Calculated properties

Sc3B5P8 in Pm
functional: PET-OMat-S (machine-learned potential)
bulk modulus: 67 GPa

(0001) trigonal Pt2Ga3 surface in P-3m1, 5.3 Å film
functional: DFT-PBE
vacuum work function: 4.58 eV

alpha-quartz SiO2 in P3121, (10-10) surface, 15.9 Å film
functional: DFT-PBE
ionization potential (IP): 7.43 eV
measured: SiO2 (amorphous): ionisation energy = 9.4 eV

(110) delta′-Ti2N surface in I4_1/amd, 4.4 Å film
functional: DFT-PBEsol
surface energy σ: 3.00 J/m²

MgZnO2 in Cm, (010) surface, 6.5 Å film
functional: HSE06@PBE
ionization potential (IP): 7.15 eV

monoclinic ordered Hf0.5Zr0.5S2 in C2/m
functional: optB88-vdW
cell volume per atom: 22.2 Å^3/atom

(010) orthorhombic Ga2AlAs3 surface in Imm2, 12.1 Å film
functional: PBE+D3
remark: doubtful: it includes the strain energy of another functional's geometry
surface energy σ: 0.75 J/m²

monoclinic CaH4CdO4 in P2/m, two-dimensional structure, 1 layer
functional: PBE+D3(BJ)
height difference Δz between the highest and lowest atoms: 4.214 angstrom
a: 3.580 angstrom
lattice parameter b: 6.146 angstrom

(10-11) hcp Rh surface, 8.3 Å film
functional: optB88-vdW
density of states within about 0.2 eV of the Fermi energy: 1.790 states/eV per atom

(11-20) trigonal ordered Sn0.5Ge0.5 surface in P3m1, 6.5 Å film, hydrogen-capped
functional: DFT (LDA)
electron affinity (EA): 4.01 eV

(100) tetragonal Pd3Ag surface in I4/mmm, 5.8 Å film
functional: DFT-r2SCAN
density of states within about 0.2 eV of the Fermi energy: 1.073 states/eV per atom

GeAsSe, In substituting for Ge (site 2 of 2) in a sheet, 1 in 8
functional: HSE03
remark: doubtful
calculated occupied-unoccupied gap: 0.264 eV
cell spin magnetic moment: 1 μB

TiMoC2 in R-3m, (10-10) surface, 5.3 Å film
functional: PW91
vacuum work function: 4.21 eV

(110) MoSi2-type TaNi2 surface, 11.2 Å film
functional: DFT-PBEsol
density of states within about 0.2 eV of the Fermi energy: 0.582 states/eV per atom

monoclinic Zr2Nb3SiCN3 in Cm
functional: DFT-PBEsol
density of states within about 0.4 eV of the Fermi energy: 0.371 states/eV per atom

(11-20) trigonal ordered Si0.5Ge0.25Sn0.25 surface in P3m1, 4.1 Å film, hydrogen-capped
functional: DFT-r2SCAN
ionization potential (IP): 5.64 eV